DFT results

Task: estimate the rev-vdW-DF2//r²SCAN+rVV10 result for the reaction H* + H* → H2(g) (recombinative desorption) at neighbouring atoms of two dimers in one row (Si-H and Sn-H) on Si(001) 2×1 surface without co-adsorbates (2.36 nm² cell) (remark: not checked against measurements; a state with two lone dangling bonds may have a lower, spin-polarized form; includes a rearrangement after desorption).
Answer: energy cost of desorbing the gaseous product from the surface -0.23 eV

Task: estimate the harmonic transition-state theory on RPBE//rev-vdW-DF2 result for the reaction CH2* → CH* + H* on Si-terminated tetragonal MoSi2(112) (remark: the surface itself rearranges).
Answer: log10 of the reverse rate coefficient in s⁻¹ per surface site at 300 °C, for unit coverages of the reacting species 3.9

Q: What does ωB97M-V//ωB97X-D3(BJ) give for the gas-phase dissociation HfF4(NHMe2)⁺ (in loosely held pieces) → HfF3(NHMe2) + F⁺ (remark: not checked against measurements)?
A: The energy change on dissociation at 0 K is 15.47 eV.

Task: estimate the rev-vdW-DF2 result for an ordered monolayer of the phosphonic acid C6H7O3P (R-PO(OH)2 → RPO3* + H2, R = phenyl) on unmodified TiN (100) surface (3.2 molecules per nm², 2 per cell) (remark: not checked against measurements).
Answer: reaction energy per molecule relative to the uncoated surface and gas-phase molecules (negative = favorable) -3.34 eV, area-normalised energy of reaction between the uncoated substrate and the vapour (negative when exothermic) -10.7 eV/nm² and bare-substrate work function 3.18 eV